Compound & Case & Theory & Remark & Average Born effective charge of Ta along the a axis [e] & Mean Born effective charge Z*bb of Ta [e] & Mean cc component of the Born effective charge tensor of Ta [e] & Average Born effective charge of Ti along the a axis [e] & Mean Born effective charge Z*bb of Ti [e] & Mean cc component of the Born effective charge tensor of Ti [e] \\
\hline
(Ta + Li)-doped rutile TiO₂ (16-f.u. cell, Ti sites substituted with 3 Ta and 1 Li) & lowest-energy configuration in the search, zero-stress geometry, symmetry Cm, a ≤ b along the parent rutile axes & PBEsol on r²SCAN+rVV10 geometries & not checked against measurements; the rutile cell can't hold a distortion that may lower it & 7.80 & 7.80 & 7.62 & 5.94 & 5.94 & 7.47 \\